{"formula": "ZrFeCo", "sg": "Imma, orthorhombic", "case": "(0 1 0) face", "xc": "r2SCAN meta-GGA", "surface energy σ [J m-2]": 2.34}
{"formula": "LaSm2SbO7", "sg": "Cmcm", "xc": "r2SCAN meta-GGA", "ΔEf [eV per atom]": -3.19}
{"formula": "CsSe3S3", "sg": "P-1", "xc": "r2SCAN+rVV10", "cell volume per atom [Å^3/atom]": 31.0}
{"formula": "Ba2AgBiO6", "sg": "Fm-3m", "xc": "r2SCAN meta-GGA", "magnetization M [Bohr magnetons per atom]": 0.00}